Cl$_8$Rb$_2$Th (C2/m, #12)
functional: r2SCAN+rVV10
principal component of the electric field gradient at the rubidium site: -3.28 ×10²¹ V/m²
EFG asymmetry parameter η at the Rb site: 0.88
Rb quadrupolar coupling magnitude: 10.6 MHz
highest-frequency Rb NQR line: 5.94 MHz
principal component of the electric field gradient at the thorium site: 15.9 ×10²¹ V/m²
EFG asymmetry parameter η at the Th site: 0.66

Ni$_5$Pt$_5$Rh$_2$ (C2/m, #12)
functional: r2SCAN
shear modulus G: 97.0 GPa
modulus of elasticity: 256 GPa
negative ratio of transverse to axial strain: 0.32
ρ$_{calc}$: 15.3 g/cc
bulk modulus of elasticity: 235 GPa
universal elastic anisotropy index: 0.60

ScPtGaAl (C2/m)
functional: r2SCAN
volume per atom: 17.1 Å^3/atom

arsenic dioxide (P$\bar{1}$, #2)
functional: HSE06
calculated smallest direct band-gap energy E$_g$,dir: 4.94 eV
calculated E$_{gap}$ with SO coupling: 4.68 eV

Hf2Fe5AlB2 (P4/mbm)
functional: r2SCAN
⟨V$_{Bader}$⟩(Hf): 12.1 Å³
⟨V$_{Bader}$⟩(Fe): 13.1 Å³
⟨V$_{Bader}$⟩(Al): 8.2 Å³
⟨V$_{Bader}$⟩(B): 8.9 Å³

MoPdPt (Pmmm, #47)
functional: r2SCAN
ε$_2$^inter(3 eV): 31
ε$_2$^inter(5 eV): 7.6

MgNiO$_4$Pt (Imma, #74)
functional: HSE06
calculated E$_g$: 2.39 eV

uranium rhodium germanide (Pnma, #62)
functional: r2SCAN
partial DOS of U 6d states at E$_F$ per eV and U atom: 0.26
partial DOS of U 5f states at E$_F$ per eV and U atom: 1.22
partial DOS of Rh 4d states at E$_F$ per eV and Rh atom: 0.33
partial DOS of Ge 4s states at E$_F$ per eV and Ge atom: 0.015
partial DOS of Ge 4p states at E$_F$ per eV and Ge atom: 0.29

C$_{16}$H$_{14}$ClNO$_4$ (P$\bar{1}$, #2)
functional: r2SCAN+rVV10
volume per atom: 9.7 Å^3/atom

C$_{14}$H$_6$CaCuN$_2$O$_8$ (P2$_1$/c, #14)
functional: r2SCAN+rVV10
principal component of the electric field gradient at the calcium site: -2.11 ×10²¹ V/m²
EFG asymmetry parameter η at the Ca site: 0.38
Ca quadrupolar coupling magnitude: 2.08 MHz
highest-frequency Ca NQR line: 0.440 MHz
principal component of the electric field gradient at the copper site: 4.61 ×10²¹ V/m²
EFG asymmetry parameter η at the Cu site: 0.84

C$_{10}$H$_6$O$_2$N$_2$F$_6$ (P$\bar{1}$, #2)
functional: r2SCAN+rVV10
N quadrupolar coupling magnitude: 3.11 MHz
highest-frequency N NQR line: 2.67 MHz

Cu(C4H4N2)(SCN) (P21)
functional: r2SCAN+rVV10
C$_{46}$: -2.8 GPa

Cu$_3$YZr (Cmcm, #63)
functional: r2SCAN
per-atom electron population of the occupied Y(4d) states: 2.3
occupied Y 4d band center relative to the Fermi level: -2.41 eV
per-atom electron population of the occupied Zr(4d) states: 3.2
occupied Zr 4d band center relative to the Fermi level: -1.79 eV
per-atom electron population of the occupied Cu(3d) states: 9.7
occupied Cu 3d band center relative to the Fermi level: -3.38 eV

CuHoO$_8$W$_2$ (P2/c, #13)
functional: r2SCAN
remark: 4f levels left out
E above hull: 16 meV/atom
ρ$_{calc}$: 8.31 g/cc
energy of formation including the spin-orbit interaction: -2.455 eV per atom

BaGeMg$_3$N$_4$ (Cm, #8)
functional: r2SCAN shifted to the HSE06 gap
calculated absorption onset energy minus bandgap: 0.13 eV
direct optical absorption onset E$_{onset}$ at 10 μm⁻¹: 3.51 eV
direct optical absorption coefficient α at λ = 589 nm: 0.00 per μm
ideal PCE at 0.5 μm absorber thickness (direct transitions only): 6.7 %

AgB$_{12}$H$_{12}$ (P$\bar{1}$, #2)
functional: HSE06
calculated E$_g$: 0.95 eV